DFT results

We ran SevenNet-0 (machine-learned potential) on Mg3Sn3Se4Te2 in C2/m, #12 and found that its cell volume per atom is 26.6 Å^3/atom.